formula; symmetry; method; electron effective mass m* [m₀]
monoclinic ordered BeZn0.5Cd0.5Se2; #6; r²SCAN+D3(BJ)-ATM; 0.20
CdZn3SeTeS2; Pmm2; LDA; 0.11